Crystal	Symmetry	System	Theory	Remark	Result
HfCp(NMe2)3 adsorbed on hydroxylated monoclinic ZrO2(-111), with 4.5 bridging OH per nm²	-	associative (non-dissociative) adsorption at 0.75 nm⁻²	rev-vdW-DF2//r2SCAN+rVV10	not checked against measurements; partly dissociated, with a bond stretched by over 18%; at best metastable, as a reacted form is lower in r2SCAN+rVV10; a bond of the surface opens	adsorption energy (negative if bound) -1.28 eV
Ir substituting for one Rh atom in the outermost plane of stepped Rh(211)	-	-	rev-vdW-DF2	-	vertical position of Ir above the clean surface's outermost atoms -0.03 Å; Ir off-centering distance 0.03 Å; Ir–Rh nearest-neighbour distance 2.59 Å; Bader charge of the iridium atom -0.17 e; largest shift in a host atom's position 0.04 Å
wurtzite AlN	P63mc	Hf on Al's site next to Ti on Al's site, charge 0, spin 1, about C1 symmetry, nucleus: Al with 4 N at 1.85 to 1.90 Å, 3.15 Å from the atom with the most spin	PBEsol on HSE06 geometries	-	quadrupole coupling constant C_Q(²⁷Al) 2.54 MHz; spin density integrated over the atom's Voronoi cell 0.011 electrons
ordered Hf0.5Zr0.5O2	Pc	Sb on the Hf site, polar orthorhombic phase, Hf and Zr in alternate (001) planes, charge 0, spin 1/2, about C1 symmetry, nucleus: Zr with 7 O at 2.05 to 2.31 Å, 3.6 Å from the atom with the most spin	r2SCAN on HSE06 geometries	this charge is never the stable one	C_Q(⁹¹Zr) -21.6 MHz; spin density integrated over the atom's Voronoi cell 0.007 electrons
rutile titania	-	Fe on the Ti site, μ_tot(q = +2) = 4 μB, μ_tot(q = +1) = 3 μB	DD-r2SCAN	one charge is never the lowest (negative U); the spin is unsure; depends on the cell's size; the host also self-traps holes; from an extrapolated curve; such barriers missed their lab check, and real ones can be far lower	classical barrier for hole capture at charge state +1 (configuration-coordinate diagram) 0.05 eV; Marcus activation energy for hole capture by the defect in charge state +1 0.06 eV
lutetium–rhenium neutral-atom pair in isolation	-	energetically lowest electronic state obtained	scalar-relativistic r2SCAN	-	HOMO energy at 0.4 Å -3.45 eV; HOMO energy at 0.45 Å -3.33 eV; HOMO energy at 0.5 Å -2.16 eV; HOMO energy at 0.6 Å -4.63 eV; HOMO energy at 0.7 Å -5.00 eV; HOMO energy at 0.8 Å -6.10 eV
W(110), with half a layer of O in threefold hollows (2×1)	-	surface W atom (bonded to O and 10 W, and to Cl of the adsorbate; 1.2 Å below the adsorbate-free surface's top heavy atom; one of 3 alike) beside the adsorbed product of the step HfCl4 → HfCl3* + Cl*, coverage 0.88 per nm²	PBEsol ΔSCF on r2SCAN+rVV10 geometries	its lab check passed, but had no case like this; the product may have lower forms	BE(W 4f7/2) relative to the Fermi edge with single-line experimental calibration 31.58 eV; E_B(W 4f7/2) − E_B(substrate W 4f7/2) 0.19 eV
Ge(111), with one H on each top Ge atom	-	etch step (*Ge)3Ge(OH) + H2O(g) → (*Ge)2Ge(OH)2 + *GeH (H2O breaking the Ge-Ge back bond), 1.25 nm² cell	r2SCAN+rVV10	this method missed its lab check on barriers	forward barrier from the adsorbed state 2.07 eV; transition-state energy relative to the separated reactants 1.67 eV; reverse activation energy 1.07 eV
C-type yttria	-	Zr on the Y site, Y sublattice position coordinated by 6 O atoms, mean separation 2.28 Å, total spin magnetization 1 μB (charge state 0), 0 μB (charge state -1), metastable state of the -1 defect	HISS	a lower electronic state was found; such values missed their lab check	E_rel (q = 0, from the q = -1 geometry) 1.17 eV; Huang–Rhys factor for lattice relaxation after the charge-state change -1 → 0, evaluated in charge state 0 48; energy of the effective phonon mode at charge 0, 1D configuration coordinate for the 0/-1 transition 20 meV; E_rel (q = -1, from the q = 0 geometry) 1.15 eV; Huang–Rhys factor for lattice relaxation after the charge-state change 0 → -1, evaluated in charge state -1 34; energy of the effective phonon mode at charge -1, 1D configuration coordinate for the 0/-1 transition 28 meV
Fe_4 cluster on a 1T-HfS2 monolayer	-	lowest-energy isomer identified, without surface reaction	HSE06+D3(BJ)//r2SCAN+rVV10	the same calculation in r2SCAN+rVV10 missed its lab check; rests on an intact structure that is metastable against reacting with the surface	fragmentation energy into adsorbed clusters of 2 and 2 atoms -0.08 eV
CH3N–H bond-breaking step CH3NH* → CH3N* + H* on Al-terminated D023-ZrAl3(110)	-	-	RPBE//rev-vdW-DF2	not checked against measurements	ΔE_r (each adsorbed species calculated separately) 0.45 eV
Ga impurity at the Σ5 (310)[001] symmetric tilt grain boundary in face-centered cubic Al	-	substitutional at the most compressed Al site, one solute per 1.01 nm²	r2SCAN	this method missed its lab check	energy change on moving the solute from a substitutional site in bulk Al to the segregation site -0.02 eV
amorphous Ga-Zn-O with Ga:Zn = 1:1	-	nearest metal to an H on metal at an O vacancy holding one H (charge +1)	HSE06 ΔSCF on r2SCAN geometries	not checked against measurements; a learned potential made the glass; some sites include a lasting rearrangement of the glass	site-to-site variation (1σ) in the Zn 2p core-level shift across the 10 sites where the atom in question is Zn 0.24 eV
amorphous In-Ga-O with In:Ga = 1:2	-	O atom (neighbours Ga at 1.77 Å (which has 4 O), In at 2.01 Å (5 O)), quenched sample no. 4, free of defects, convolved with a 1 eV broadening function, energies calibrated on the observed peak of ZnO	r2SCAN with a full core hole	not checked against measurements; a learned potential made the glass	σ_peak (O K-edge absorption, 1st of 3 peaks) 0.75 Mb; oxygen K-edge photoabsorption cross section at peak 2 of 3 0.83 Mb; O K-edge absorption cross section at the 3rd of 3 peaks 0.48 Mb
Si monovacancy near the interface between Si2N2O and Si(001)	-	d = 7.8 Å into Si from interface 1, 4 bonded Si neighbours	TASK	one site in one model; a nearby site is lower; a lower state of another sort isn't counted; the same calculation in HSE06 missed its lab check	E_t − E_v (0/-1), Si 0.60 eV; E_t − E_v (-1/-2), Si 0.87 eV
trimolybdenum silicide	Pm-3n	isolated 1.16 nm thick (100) slab, 9-layer slab, Mo/Si-terminated on both sides	r2SCAN	-	DOS at E_F 0.556 states/(eV atom)
co-substituted orthorhombic Hf0.5Zr0.5O2 (space group Pbcn, No. 60) with 6.25% Al occupancy of the cation sites and 3.12% F occupancy of the anion sites	-	fully relaxed Hf15Zr15Al2O62F2 supercell, one special quasi-random structure	r2SCAN+rVV10	-	effective coordination number (ECN) of Al 5.9; mean bond distance of Al to its bonded neighbours 1.926 Å; effective coordination number (ECN) of Hf 5.7; mean bond distance of Hf to its bonded neighbours 2.074 Å; effective coordination number (ECN) of Zr 5.7; mean bond distance of Zr to its bonded neighbours 2.094 Å
glassy In2O3	-	In atom (bonded to 5 O and 1 H; to 6 O without the defect; 2.13 Å from the defect) at an O vacancy holding one H (charge +1; as H on metal; the missing O was bonded to 4 In; nearest metals In at 2.0 Å, In at 2.3 Å, In at 2.4 Å, In at 2.8 Å and In at 4.0 Å)	LAK on r2SCAN geometries	such values missed their lab check, which had only other elements; a learned potential made the glass	¹¹⁵In quadrupole coupling C_Q (eQV_zz/h) -230 MHz
gas-phase protolytic ligand exchange between WBr5 and (CH3)3CNH2 forming W((CH3)3CNH)Br4 and HBr	-	-	ωB97X-D3(BJ)	-	distance between the newly bonded W and N atoms in the first product 1.85 Å; Mayer bond order (MBO) of the newly formed W–N bond in the first product 1.42; q_W (Hirshfeld, product 1) 0.46 e; interatomic distance R(H-Br) of the newly created bond in the second product 1.42 Å; H–Br Mayer bond order in the second product (new bond) 0.99
C	Fd-3m	In on C's site, charge 0, spin 1/2, about C3v symmetry, nucleus: C with 4 C at 1.52 to 1.55 Å, 2.27 Å from the atom with the most spin, mean of 3 alike	PBEsol on HSE06 geometries	-	carbon-13 contact hyperfine coupling 23.3 MHz; dipolar part of the ¹³C hyperfine interaction, (A∥ − A_iso)/2 5.18 MHz; spin density integrated over the atom's Voronoi cell 0.039 electrons
yttrium aluminum garnet (Y3Al5O12)	-	Ca on the Y site, dopant-favourable growth limit, (Δμ_Ca, Δμ_Y) = (-5.38, -8.23) eV with respect to the elements	r2SCAN with HSE06 band edges + a polaron self-interaction correction	not checked against measurements	ΔE_f(q = 0) with the Fermi energy at the VBM 1.38 eV
amorphous In-Zn oxide (In:Zn = 1:1)	-	O atom (bonded to 2 In and 2 Zn; 3.86 Å from the defect) at interstitial H (charge +1; as a hydroxyl; nearest metals Zn at 2.3 Å, Zn at 2.3 Å, Zn at 2.6 Å, In at 2.6 Å and In at 2.8 Å)	HSE06 on r2SCAN geometries	such values missed their lab check; a learned potential made the glass	¹⁷O quadrupolar coupling constant C_Q -2.03 MHz
zinc-blende AlP	F-43m	I on P's site	HSE06	a further charge may be stable	maximum stable charge state 2 e; minimum stable charge state 0.00 e
W vacancy near the interface of amorphous HfO2 on monolayer WSe2	-	3.2 Å inside the 1L-WSe2 from interface 1, site with 6 bonds to Se	HSE06+D3(BJ)	one site in one model; the defect moves or rebonds away from this site	total spin magnetic moment (q = +3) 1 μ_B; shortest distance between Se atoms on opposite sides of the vacancy, charge state +3 3.01 Å; maximum on-site spin moment from Hirshfeld partitioning, on Se, charge state +3 0.50 μ_B
silicon carbide	P63mc	Si-site Nb at the Si-core Frank partial dislocation of vacancy character, 4H polytype, b = 1/4[0001], u = ⟨11-20⟩, stacking-fault plane (0001), lowest-energy core model found, linear defect density 1 per 12.3 Å	dielectric-dependent r2SCAN hybrid on r2SCAN geometries	the same calculation in r2SCAN missed its lab check in Si	binding energy to the dislocation in charge state +1 (positive = attractive) 1.33 eV
gaseous Ge(NH2)(dmamp)⁺	-	doublet, cation of: amido(1-dimethylamino-2-methyl-2-propoxo)germanium	ωB97X-D3(BJ)	-	zero-point vibrational energy 6.243 eV
wurtzite CdS	P63mc	Mn on Cd's site	DD-RSH-CAM	-	d_NN(Mn–S) at q = 0 2.47 Å; distance of the Mn atom from the lattice site, charge 0 0.01 Å
Ti2CN	I41/amd	Pd on the C site, chemically ordered alloy	PBEsol on r2SCAN geometries	not checked against measurements	solution energy of Pd relative to bulk Pd and diamond 4.61 eV
gaseous NiCl2(tmeda)	-	name: dichloro(tetramethylethylenediamine)nickel	ωB97M-V without VV10//ωB97X-D3(BJ)	-	magnitude of the dipole moment 7.79 D
amorphous Ga-Zn oxide (Ga:Zn = 1:2)	-	O atom (bonded to 1 Ga and 2 Zn; 3.22 Å from the defect) at an O vacancy (charge +2; the missing O was bonded to 1 Ga and 2 Zn; nearest metals Zn at 2.4 Å, Ga at 2.4 Å, Zn at 3.0 Å, Zn at 3.2 Å and Zn at 3.5 Å)	r2SCAN	such values missed their lab check; a learned potential made the glass	¹⁷O quadrupolar coupling constant C_Q 5.14 MHz; asymmetry η_Q of the quadrupole coupling tensor 0.73
the reaction N2H4* → 2 NH2* on Ru(0001) precovered with 1.9 chd per nm²	-	1.59 nm² cell, chd: 1,3-cyclohexadiene	harmonic transition-state theory on RPBE//rev-vdW-DF2	-	log10 of the forward rate constant in s⁻¹ at 200 °C 11.1; log10 of the forward rate constant in s⁻¹ at 300 °C 11.5; log10 of the forward rate constant in s⁻¹ at 400 °C 11.7; log10 of the site-normalized backward rate constant in s⁻¹ at unit coverages, 300 °C -5.2
added Ni atom in a-MgAl2O4	-	charge state q = +3, lowest-energy site per supercell, averaged over supercells	r2SCAN	this method missed its lab check; a learned potential made the glass; charge or spin leaves the guest in some cells	d_min(Ni–X), X = any neighbouring atom 1.89 Å